DFT results

compound, space group, system, method, result
Ni2SiO4 spinel, -, (001) plane strained biaxially by +3%, MACE-MPA-0 (machine-learned potential), "energy relative to the unstrained cell 19.84 meV/atom; mean in-plane stress, positive in tension 10.33 GPa"
In2Al2PAs3, No. 35, (001) plane strained biaxially by +3%, PBEsol+D3(BJ), "energy relative to the unstrained cell 11.55 meV/atom; mean in-plane stress, positive in tension 2.551 GPa"
full-Heusler Co2MnGa, -, -0.8% [110] uniaxial strain, MACE-MPA-0 (machine-learned potential), "energy relative to the unstrained cell 0.573 meV/atom; uniaxial stress, positive in tension -1.922 GPa"
Sc2O3, No. 61, (100) plane strained biaxially by +3.6%, PET-OMAD-S (machine-learned potential), "energy relative to the unstrained cell 25.54 meV/atom; mean in-plane stress, positive in tension 9.505 GPa"